First-principles data

crystal  symmetry  system  functional  remark  isotropic ⁹¹Zr hyperfine coupling a [MHz]
monoclinic ZrO2  P21/c  Ta on Zr's site next to interstitial H, charge +1, spin 1/2, about C1 symmetry, nucleus: Zr with 7 O at 2.05 to 2.28 Å, 3.43 Å from the atom with the most spin  DD-PBE0 on HSE06 geometries  hardly checked against measurements for such a metal; this charge is never the stable one; the isotropic part is numerically unsure by about 3 MHz; the isotropic part lacks core polarization  -4.50
HfZrO4  Pc  Al on Hf's site next to W on Hf's site, polar orthorhombic phase, Hf and Zr in alternate (001) planes, charge 0, spin 1/2, about C1 symmetry, nucleus: Zr with 7 O at 2.06 to 2.27 Å, 3.39 Å from the atom with the most spin  DD-PBE0 on HSE06 geometries  hardly checked against measurements for such a metal; the isotropic part is numerically unsure by about 3 MHz; the isotropic part lacks core polarization  -8.15